- Mo₃S₄Te₂, neutral S-site vacancy (V(S)) (site 1 of 4) in a sheet, supercell of 27 atoms: DFT (PBEsol) (remark: doubtful) VBM depth below vacuum 4.86 eV
- rhombohedral InGaO₃ in R-3, no. 148, neutral interstitial O (Oᵢ), supercell of 40 atoms: DFT (PBEsol) greatest distance moved by any host atom 0.627 Å
- rhombohedral WC in R3m, no. 160, neutral C-site vacancy (V(C)) (site 1 of 2), 28-atom supercell, C-rich conditions: DFT-LDA (remark: doubtful: it includes the strain energy of another functional's geometry) defect formation energy 0.33 eV
- monoclinic Sb₃GaSe₄Te₂ in Cm, no. 8: r2SCAN+D4 average volume per atom 28.3 Å^3/atom
- triclinic ordered Mo₀.₅W₀.₅Te₂ in P-1, no. 2, neutral Te-site vacancy (V(Te)) (site 1 of 4), 24 atoms per supercell, pure elements as reference: rVV10 defect formation energy 2.73 eV
- Hg2SeTe in Pmc21, (110) surface, 11.6 Å film: DFT (PBEsol) E_surf 0.15 J/m2
- La2Pd4Ga3Al3 in P6/mmm: DFT-LDA density of states within about 0.4 eV of the Fermi energy 0.439 states/eV per atom
- orthorhombic LaTaN₂O in Fmmm, no. 69, C replacing N (C(N)) (6-fold site), doped with 6.25% carbon: WC (remark: doubtful: the moment doesn't fit the electron count, so bands are partly filled on this k-mesh) net spin magnetic moment per cell 0.778 μ_B, highest spin moment of any atom 0.357 μ_B
- tetragonal Fe₂Ni in I4/mmm, no. 139, (110) facet, 3.5-Å-thick slab: DFT (PBEsol) mean nearest-neighbour distance 2.382 Å, height difference between the highest and lowest nuclei in the film 1.660 Å, shortest interatomic distance d_min 2.356 Å
- trigonal SnPtSe₄ in P-3m1, no. 164, Sb replacing Sn (Sb(Sn)), substitution level 1/4: MACE-MPA-0 (machine-learned potential) (remark: doubtful: it includes the strain energy of another functional's geometry) substitution energy E_sub 0.58 eV
- orthorhombic Sb₂SSeI₂ in Pmc2₁, no. 26: HSE06@PBE theoretical E_g (direct) 2.032 eV
- monoclinic Cd₂HfSnO₆ in Cm, no. 8: revPBE ΔH_f -1.75 eV per atom
- SrTiO3 in Cm, V substituting for Ti, under +0.75% of biaxial strain in the (11-20) plane, 25% V: AM05 theoretical max. energy gap near E_F 1.208 eV, theoretical energy separation between the highest filled and lowest empty states 0.000 eV; vs measured: undoped SrTiO3 (Pm-3m): band gap 3.2 eV (bulk)
- Cd3MgZn2S4Se2 in P3m1: DFT (PBE) average volume per atom 24.8 Å^3/atom
- trigonal Ta₂NbN₃ in P3, no. 143, W replacing Nb (W(Nb)) (3-fold site), substitution level 1/6: DFT (PBEsol) substitution energy E_sub 1.78 eV
- tetragonal ordered Hf₀.₅Zr₀.₅C in P4/mmm, no. 123, (110) facet, 4.7-Å-thick slab: DFT (PBE) (remark: doubtful: it includes the strain energy of another functional's geometry) E_surf 1.73 J/m2